Crystal & Space group & System & experimental value & Functional & Remark & Result \\
\hline
LaCrO3 & R-3c & - & - & Boltzmann equation in r2SCAN+U & - & off-diagonal share of the phonon thermal conductivity at 600 K in an r2SCAN+U BTE calculation 25.90 %; average phonon linewidth-to-frequency ratio at 600 K from the Boltzmann transport equation with r2SCAN+U 5.93 % \\
BiCuS2 & Pnma & temperature: 600, bands: hse06, carriers: electrons, doping: 19 & - & AMSET without the carriers' screening of phonons (r2SCAN's bands fitted to HSE06's, with spin-orbit coupling) & - & S (AMSET, n$_e$ = 10¹⁹ cm⁻³, T = 600 K) -477 uV/K; maximum n-type power factor at 600 K (AMSET) 24.4 μW/(cm K²); maximum n-type power factor along the best axis at 600 K (AMSET) 55.3 μW/(cm K²); AMSET n-type PF_best/PF_worst at 600 K and the optimal doping for the best axis 15.5; maximum figure of merit zT under electron doping at 600 K using an assumed lattice thermal conductivity 0.72 \\
trigonal Bi$_2$SrO$_6$ & P$\bar{3}$1m & temperature: 300, grain: 50 & - & r2SCAN & - & maximum directional lattice thermal conductivity at 300 K from the Boltzmann transport equation with r2SCAN 6.84 W/(m K); lattice contribution to the thermal conductivity at 300 K (directional average, single isotope per element, r2SCAN + BTE) 5.77 W/(m K); four-phonon contribution to the total scattering rate of heat-carrying phonons at 300 K (BTE, r2SCAN) 4.7 %; r2SCAN BTE mean free path Λ$_{50}$ at 50% thermal conductivity accumulation at 300 K 37.8 nm; lattice thermal conductivity κ$_a$ at 300 K from r2SCAN BTE calculations 6.84 W/(m K); lattice thermal conductivity along the b axis at 300 K (BTE, r2SCAN) 6.84 W/(m K) \\
BaSr3In6Ga2Ge15 & R3 & (21-31) surface & - & r2SCAN & perhaps lowered by a distortion & specific surface energy 0.71 J/m^2 \\
tetragonal IrLaCa$_4$ & I4/m & - & - & r2SCAN & - & ω$_p$,mid/ω$_p$,max (principal values) 0.85; total solar absorptance of a smooth, flat surface 39 %; visible light transmittance of a film 10 nm thick 45 %; −Re(ε)/Im(ε) at a wavelength of 633 nm 0.52; reflectivity at 633 nm 62 %; reflectivity difference ΔR between polarisations at λ = 633 nm 22 points \\
MgAgAl & Cmcm & - & - & r2SCAN & - & B$_0$ 82 GPa \\
trigonal InAg$_3$Mg$_2$ & P$\bar{3}$m1 & - & - & r2SCAN & - & charge-current spin polarization P$_j$ (majority spin positive) 0.00 %; minimum directional plasma frequency 6.72 eV; highest Drude plasma frequency along any direction 7.35 eV; resistivity × mean free path (ρλ) 12.5 10⁻¹⁶ Ω m²; ρ$_{0λ}$ along the optimal transport axis 11.8 10⁻¹⁶ Ω m²; highest ρλ among the transport axes 14.3 10⁻¹⁶ Ω m² \\
tetragonal ThBiLa$_3$O$_4$Te & P4/nmm & temperature: 300 & - & Boltzmann equation in the hybrid HSE06 & - & HSE06-BTE ⟨κ$_l$⟩ at 300 K 5.55 W/(m K); lattice contribution to the thermal conductivity at 300 K, minimized over direction (Boltzmann equation, HSE06 hybrid functional) 1.88 W/(m K); κ$_{ph}$ anisotropy ratio (max/min, 300 K, HSE06-BTE) 3.93; average phonon linewidth as a percentage of frequency at 300 K from a BTE calculation at the HSE06 level 1.78 %; fractional contribution of the wave-like channel to κ$_{ph}$ at T = 300 K (BTE, HSE06 force constants) 3.69 % \\
tetragonal AlAuSiTe$_4$ & I$\bar{4}$ & temperature: 600, bands: hse06, carriers: holes, doping: 19 & - & r2SCAN's bands fitted to HSE06's (with spin-orbit coupling) & - & E$_{CBM}$ − E$_{VBM}$ of the bands used (HSE06+SOC) 1.13 eV \\
tetragonal In$_2$HgTe$_4$ & P$\bar{4}$2c & - & In2HgTe4 (phase not stated): smallest direct gap 0.94 eV & HSE06 & - & computed direct gap E$_g$^dir 1.42 eV \\
tetragonal BeCu$_2$GeS$_4$ & I$\bar{4}$2m & - & - & r2SCAN & - & shear modulus μ 44 GPa; tensile modulus 113 GPa \\
rhombohedral GaSiSe & R$\bar{3}$m & - & - & r2SCAN+rVV10 & - & net magnetic moment μ 0.00 μB/atom \\